Al$_{6}$CoRu$_{5}$ [Cmmm] | MS-PBEl | mean density of states in a window of roughly ±0.4 eV centred on E$_{F}$ 0.707 states/eV per atom